orthorhombic dicobalt nitride (Pnnm), +2.4% biaxial strain in the (001) plane by LDA (VWN) -> density of states within about 0.2 eV of the Fermi energy 0.898 states/eV per atom